Calculated properties

HgCdO2 [C2/m] / hybrid DFT (HSE06) / calculated energy gap 1.96 eV
Hf2Cr2C3 [C2/m], (2 0 1) facet / r²SCAN+rVV10 / γ_surf 2.41 J m-2
NiIrGa [C2/m] / DFT (r2SCAN) / net magnetic moment μ 0.20 μB/atom
YSeBr [Pmmn] / hybrid DFT (HSE06) / calculated minimum direct band gap 3.30 eV
Ge2Se3 [P2_1/c], V_Se^×, Se-rich / r²SCAN+rVV10 / formation energy 1.26 eV
Mg2Zn7 [R-3m] / DFT (r2SCAN) / rigidity modulus 38 GPa / Young's modulus E 97 GPa
CaAl2O4 [P2_1/m], (0 1 0) facet / DFT (r2SCAN) / NH3 adsorption energy with the functional used in this calculation -0.90 eV
ScZrN2 [R-3m] / DFT (r2SCAN) / enthalpy of formation -2.10 eV/atom
Ta2PtTe7 [C2/m] / r²SCAN+D4 / Wulff shape elongation 1.47 / flatness of the equilibrium crystal habit 2.47 / Wulff area ratio A_{hkl}/A_total for the dominant form 59 % / average surface energy of the equilibrium crystal shape 0.28 J m-2 / energy of formation for a particle 5 nanometres in size -0.315 eV/atom / ECS sphericity 0.71
Sr3Rh4Sn4 [I-43m], (3 1 0) facet / DFT (r2SCAN) / γ_surf 1.08 J m-2
Ba3Al3N5 [P-1] / hybrid DFT (HSE06) / calculated energy gap 2.80 eV
In2TeS2 [I4_1md] / derived from HSE06, and from the study of self-trapping (r²SCAN+rVV10, with the carrier's self-interaction removed), with any spin-orbit correction / calculated band gap (including any spin-orbit correction) minus the self-trapped hole level depth 1.98 eV
Ti4ZnAl5 [P4/m] / DFT (r2SCAN) / volume per atom 15.8 Å3/atom
Pt3Cd [Pm-3m] / DFT (r2SCAN) / theoretical density 18.05 g/cm^3 / E_hull (compound itself excluded from the hull) -3 meV/atom / cohesive energy (E_coh) 4.75 eV/atom / electronic density of states at the Fermi level N(E_F) 0.99 per eV per atom
CaMgGe3O8 [R-3m], (0001) facet / DFT (r2SCAN) / VBM depth below vacuum 4.53 eV
InGaSnO5 [P2/m] / r²SCAN+rVV10 / theoretical density 6.26 g/cm^3 / E_hull (compound itself excluded from the hull) 26 meV/atom / cohesive energy (E_coh) 4.90 eV/atom
Ag4TeS5 [I4/m] / DFT (r2SCAN) / net magnetic moment μ 0.00 μB/atom
SrMgIn3 [I-4m2] / r²SCAN+rVV10 / enthalpy of formation -0.44 eV/atom
Hf8ON2 [C2/m] / DFT (r2SCAN) / enthalpy of formation -1.26 eV/atom
Pd8Si [I4/mmm], (3 0 1) facet / DFT (r2SCAN) / γ_surf 1.39 J m-2
CaFe2SiC [Cmcm] / DFT (r2SCAN) / bulk elastic modulus 115 GPa
LuB4 [P4/mbm] / r²SCAN+rVV10 / volume per atom 9.7 Å3/atom
Sc3AsSe2 [Immm] / HSE06 with spin-orbit coupling / HSE06 energy gap without minus with spin-orbit interaction 0.00 eV
Sc2Ti3Si4 [Pnma] / DFT (r2SCAN) (remark: the magnetic order is undecided) / net magnetic moment μ 0.13 μB/atom
Rb3ScV2O8 [P-3m1] / r²SCAN+rVV10 / enthalpy of formation -2.82 eV/atom
Ca7SbSi8Te8O48 [P1] / r²SCANh / volume per atom 11.8 Å3/atom
SrAl2O4 [Pnma] / DFT (r2SCAN) / theoretical density 4.80 g/cm^3 / E_hull (compound itself excluded from the hull) 162 meV/atom / cohesive energy (E_coh) 6.07 eV/atom
Fe2Co13 [C2/m], (510) surface / DFT (r2SCAN) / γ_surf 2.43 J m-2
ilmenite MgSnO3 / r²SCANh / enthalpy of formation -2.31 eV/atom
sillimanite (Al2SiO5) [Pnma], (100) surface / DFT (r2SCAN) / VBM depth below vacuum 8.25 eV
Pb2SbI [R-3m] / r²SCAN+rVV10 / enthalpy of formation -0.33 eV/atom
Ta2NbSe2S4 [Cm] / r²SCAN+D4 / rigidity modulus 27 GPa / Young's modulus E 67 GPa